First-principles data

formula & space group & system & experiment & functional & remark & work function [eV] \\
\hline
TaNbC2 & P-3m1 & (10-10) surface, 8.1 Å film & - & DFT (PBE) & - & 4.72 \\
Mn$_2$Sb & P4/nmm, #129 & (100) facet, d$_{slab}$ = 3.9 Å & - & RPBE & not the ground state & 3.88 \\
Nb$_3$Br$_8$ & R-3m, #166 & sheet, layer count 3 & - & PW91 & - & 4.23 \\
CdIn$_2$ & - & (001) film, ~8 Å thick ({111} of the parent cubic lattice) & - & DFT (PBE) & - & 4.07 \\
InPb & - & (010) film, about 10 Å thick ({110} on the underlying cubic axes) & - & DFT (PBEsol) & - & 3.91 \\
TiGeSi & C2/c, #15 & (001) facet, d$_{slab}$ = 10.8 Å & - & DFT (PBE) & - & 3.92 \\
FeCl$_2$ & R-3m, #166 & sheet, 1L & - & DFT (PBE) & - & 5.37 \\
TiAu$_2$ & I4/mmm, #139 & (100) facet, d$_{slab}$ = 6.8 Å & - & DFT (PBEsol) & - & 4.36 \\
bcc In & - & (001) facet, d$_{slab}$ = 11.2 Å & In (tetragonal, In type, I4/mmm): work function 4.08 eV & r²SCAN+rVV10 & - & 3.98 \\
zinc-blende NbN & F-43m & (110) surface, 16.8 Å film & NbN (phase not stated): work function 3.92 eV & DFT (PBE) & - & 4.09 \\
NbMo$_2$ & P-3m1, #164 & (10-10) facet, d$_{slab}$ = 10.5 Å & - & DFT (PBEsol) & doubtful: the cells may differ in a second way, such as a distortion that only some of them made, so their differences needn't come from the stated change & 4.29 \\
Ti & - & (0001) film, approx. thickness 12 Å, Cu instead of the outermost Ti & - & DFT (PBEsol) & - & 3.73 \\
MoReS$_4$ & C2/m, #12 & sheet, layer count 2 & - & rev-vdW-DF2 & - & 4.64 \\
TiNbSi$_2$ & Immm, #71 & (100) facet, d$_{slab}$ = 3.6 Å & - & DFT (PBEsol) & - & 3.68 \\
HfTaSe4 & - & Cl substituting for Se (next to 1 Hf and 2 Ta) in a sheet, under -3% of biaxial strain in its plane, 4.17% Cl & - & RPBE & - & 4.87 \\
NiSi$_2$ & Fm-3m, #225 & (111) facet, d$_{slab}$ = 15.5 Å & NiSi2 (Fm-3m): work function 5.03 eV & DFT-LDA & - & 4.75 \\
AlB$_2$N$_2$P & Imm2, #44 & (100) facet, d$_{slab}$ = 7.7 Å & - & PBE+D3 & - & 4.47 \\
RhPd & P4/mmm, #123 & (110) facet, d$_{slab}$ = 11.5 Å & - & revPBE & - & 4.91 \\
Os$_2$P$_2$NCl & Pc, #7 & (010) facet, d$_{slab}$ = 16.8 Å & - & DFT-LDA & - & 5.41 \\
ordered GeS$_{0.5}$Se$_{1.5}$ & - & neutral selenium vacancy (V$_{\mathrm{Se}}$) (site 3 of 3) in a sheet, periodic cell with 36 atoms & - & r2SCAN meta-GGA & doubtful & 5.23 \\
Nb$_2$W$_2$Mo & C2/m, #12 & (100) facet, d$_{slab}$ = 12.9 Å & - & DFT (PBE) & - & 3.10 \\
Hf$_2$CSi & Imm2, #44 & (100) facet, d$_{slab}$ = 4.6 Å & - & r2SCAN meta-GGA & - & 3.97 \\
ScSn$_3$ & P6$_3$/mmc, #194 & (0001) facet, d$_{slab}$ = 11.3 Å & - & r²SCAN+SOC & - & 3.86 \\
Ni2TlSe2 & I4/mmm & (101) surface, 7.3 Å film & - & r2SCAN meta-GGA & - & 4.87 \\